Computed values

compound & system & functional & remark & result \\
\hline
an isolated pair of neutral Cs and Tl atoms & lowest electronic state found, spin-unrestricted & scalar-relativistic r2SCAN & - & net number of unpaired electrons at 0.4 Å 2; net number of unpaired electrons at 0.45 Å 2; net number of unpaired electrons at 0.5 Å 2; net number of unpaired electrons at 0.7 Å 2; net number of unpaired electrons at 0.8 Å 4; net number of unpaired electrons at 0.9 Å 2 \\
an isolated pair of neutral Ir and Bi atoms & lowest electronic state found, spin-unrestricted & scalar-relativistic PBE0 & unlike r2SCAN's & net number of unpaired electrons at 0.5 Å 2 \\
isolated system of one neutral vanadium atom and one neutral indium atom & lowest electronic state found, spin-unrestricted & scalar-relativistic LDA & unlike r2SCAN's & net number of unpaired electrons at 0.45 Å 0.00; net number of unpaired electrons at 1.1 Å 2; net number of unpaired electrons at 1.2 Å 2 \\
isolated system of one neutral nitrogen atom and one neutral gold atom & lowest electronic state found, spin-unrestricted & scalar-relativistic r2SCAN & - & net number of unpaired electrons at 1.8 Å 2 \\
isolated system of one neutral scandium atom and one neutral iron atom & lowest electronic state found, spin-unrestricted & scalar-relativistic CCSD(T) & less sure, as one determinant describes the pair poorly; unlike r2SCAN's & net number of unpaired electrons at 1.8 Å 3 \\
an isolated pair of neutral V and Sb atoms & lowest electronic state found, spin-unrestricted & scalar-relativistic ωB97M-V & unlike r2SCAN's & net number of unpaired electrons at 1.4 Å 2 \\
isolated system of one neutral hydrogen atom and one neutral germanium atom & lowest electronic state found, spin-unrestricted & scalar-relativistic Hartree-Fock & unlike r2SCAN's & net number of unpaired electrons at 0.7 Å 3 \\
isolated system of one neutral chromium atom and one neutral tellurium atom & lowest electronic state found, spin-unrestricted & scalar-relativistic Hartree-Fock & unlike r2SCAN's & net number of unpaired electrons at 0.3 Å 2; net number of unpaired electrons at 0.45 Å 2; net number of unpaired electrons at 1.2 Å 6; net number of unpaired electrons at 1.6 Å 6 \\
an isolated pair of neutral O and Sb atoms & lowest electronic state found, spin-unrestricted & scalar-relativistic LDA & unlike r2SCAN's & net number of unpaired electrons at 0.4 Å 1; net number of unpaired electrons at 0.6 Å 1; net number of unpaired electrons at 1 Å 1 \\
isolated system of one neutral nickel atom and one neutral bismuth atom & lowest electronic state found, spin-unrestricted & scalar-relativistic MP2 & less sure, as one determinant describes the pair poorly; unlike r2SCAN's & net number of unpaired electrons at 2 Å 3 \\
isolated system of one neutral oxygen atom and one neutral molybdenum atom & lowest electronic state found, spin-unrestricted & scalar-relativistic r2SCAN & - & net number of unpaired electrons at 1 Å 2; net number of unpaired electrons at 1.1 Å 2; net number of unpaired electrons at 1.2 Å 2; net number of unpaired electrons at 1.3 Å 2; net number of unpaired electrons at 1.4 Å 2; net number of unpaired electrons at 1.5 Å 4 \\
an isolated pair of neutral Sr and Hg atoms & lowest electronic state found, spin-unrestricted & scalar-relativistic PBE0 & unlike r2SCAN's & net number of unpaired electrons at 2.4 Å 0.00 \\